PET-OMat-S+D3(BJ) (machine-learned potential) gives Na2TeI6 in R-3 a shear modulus (Hill average) of 6.52 GPa, a Young's modulus (Hill average) of 16.54 GPa, an elastic constant C11 of 21.68 GPa, an elastic constant C12 of 7.22 GPa, an elastic constant C13 of 7.82 GPa and an elastic constant C33 of 18.60 GPa.

MACE-MPA-0 (machine-learned potential) predicts that the Y-Ni-Zn compound YNi2Zn in Pmma has a shear modulus (Hill average) of 42.23 GPa, a Young's modulus (Hill average) of 109.8 GPa and a Poisson's ratio (Hill average) of 0.300.

MACE-MPA-0 (machine-learned potential) gives Ba4AsSe2 in Cmcm a shear modulus (Hill average) of 10.06 GPa, a Young's modulus (Hill average) of 27.34 GPa, a Poisson's ratio (Hill average) of 0.359, a longitudinal speed of sound in a polycrystal of 3.129 km/s, a transverse speed of sound in a polycrystal of 1.467 km/s and an elastic Debye temperature of 144.1 K.

PET-OMat-S (machine-learned potential) predicts that the Rh-Pd compound Rh8Pd in I4/mmm has a shear modulus (Hill average) of 126.8 GPa, a Young's modulus (Hill average) of 322.3 GPa, an elastic constant C11 of 415.3 GPa, an elastic constant C12 of 117.2 GPa, an elastic constant C13 of 168.7 GPa and an elastic constant C33 of 366.2 GPa.

MACE-MPA-0 (machine-learned potential) predicts that Zr4Ta2Si5 (zirconium tantalum silicide) in C2/m has a shear modulus (Hill average) of 55.54 GPa, a Young's modulus (Hill average) of 140.3 GPa, a highest zone-centre vibration of the computed cell of 392.9 cm⁻¹, a Poisson's ratio (Hill average) of 0.263, a longitudinal speed of sound in a polycrystal of 5.062 km/s and a transverse speed of sound in a polycrystal of 2.869 km/s.

SevenNet-l3i5 (machine-learned potential) predicts that InAg2BS4 in I-4 has a shear modulus (Hill average) of 16.24 GPa, a Young's modulus (Hill average) of 44.97 GPa, an elastic constant C11 of 85.12 GPa, an elastic constant C12 of 58.51 GPa, an elastic constant C13 of 56.04 GPa and an elastic constant C33 of 74.68 GPa.

SevenNet-0 (machine-learned potential) predicts that BaCaCdAsBi in Cmc21 has a shear modulus (Hill average) of 6.92 GPa, a Young's modulus (Hill average) of 19.03 GPa, a Poisson's ratio (Hill average) of 0.375, a longitudinal speed of sound in a polycrystal of 2.433 km/s, a transverse speed of sound in a polycrystal of 1.088 km/s and an elastic Debye temperature of 114.4 K.

PET-OMat-S (machine-learned potential) predicts that HfTi3C2 in P-3m1 has a shear modulus (Hill average) of 49.57 GPa, a Young's modulus (Hill average) of 131.9 GPa, an elastic constant C11 of 321.0 GPa, an elastic constant C12 of 67.54 GPa, an elastic constant C13 of 47.42 GPa and an elastic constant C33 of 222.1 GPa.

SevenNet-0 (machine-learned potential) predicts that Y3ZnN in Cmcm has a shear modulus (Hill average) of 20.39 GPa, a Young's modulus (Hill average) of 54.85 GPa, a Poisson's ratio (Hill average) of 0.345, a longitudinal speed of sound in a polycrystal of 4.013 km/s, a transverse speed of sound in a polycrystal of 1.952 km/s and an elastic Debye temperature of 234.9 K.

PET-OMAD-S (machine-learned potential) predicts that Mo2RuTe4 (molybdenum ruthenium telluride) in P-1 has a shear modulus (Hill average) of 22.74 GPa, a Young's modulus (Hill average) of 57.73 GPa, a Poisson's ratio (Hill average) of 0.269, a longitudinal speed of sound in a polycrystal of 3.038 km/s, a transverse speed of sound in a polycrystal of 1.707 km/s and an elastic Debye temperature of 194.9 K.

MACE-MPA-0 (machine-learned potential) gives the Hf-Ru-Zn compound Hf5Ru4Zn in P4/mmm a shear modulus (Hill average) of 75.13 GPa, a Young's modulus (Hill average) of 196.6 GPa, an elastic constant C11 of 284.9 GPa, an elastic constant C12 of 119.5 GPa, an elastic constant C13 of 118.5 GPa and an elastic constant C33 of 256.9 GPa.

SevenNet-0 (machine-learned potential) gives MgScNi in P4/mmm (remark: doubtful: it relaxed to a cell whose proportions differ from the given one's by over 8%) a shear modulus (Hill average) of 23.66 GPa, a Young's modulus (Hill average) of 63.82 GPa, an elastic constant C11 of 97.83 GPa, an elastic constant C12 of 46.72 GPa, an elastic constant C13 of 62.80 GPa and an elastic constant C33 of 93.50 GPa.

PET-OMat-S (machine-learned potential) gives the La-Y-Li-Ag compound La2Y4Li5Ag in I4/mmm a shear modulus (Hill average) of 13.86 GPa, a Young's modulus (Hill average) of 36.39 GPa, a highest zone-centre vibration of the computed cell of 320.1 cm⁻¹, an energy of mixing from LaY2Ag3 and LaY2Li3 in the P4/mmm structure of -9.726 meV/atom, a Poisson's ratio (Hill average) of 0.313 and a longitudinal speed of sound in a polycrystal of 3.547 km/s.

PET-OMat-S (machine-learned potential) predicts that AgMnSe2 (silver manganese selenide) in R3m (remark: not the ground state) has a shear modulus (Hill average) of 12.15 GPa, a Young's modulus (Hill average) of 34.04 GPa, an elastic constant C11 of 69.89 GPa, an elastic constant C12 of 41.24 GPa, an elastic constant C13 of 50.57 GPa and an elastic constant C33 of 112.5 GPa.

SevenNet-l3i5 (machine-learned potential) predicts that Ti4SiC2As in P-6m2 has a shear modulus (Hill average) of 71.22 GPa, a Young's modulus (Hill average) of 182.5 GPa, an elastic constant C11 of 225.2 GPa, an elastic constant C12 of 83.72 GPa, an elastic constant C13 of 101.5 GPa and an elastic constant C33 of 229.6 GPa.

DFT (PBEsol) gives chalcopyrite silver gallium telluride a shear modulus (Hill average) of 18.47 GPa, a Young's modulus (Hill average) of 49.36 GPa, an elastic constant C11 of 66.90 GPa, an elastic constant C12 of 42.55 GPa, an elastic constant C13 of 42.51 GPa and an elastic constant C33 of 63.47 GPa.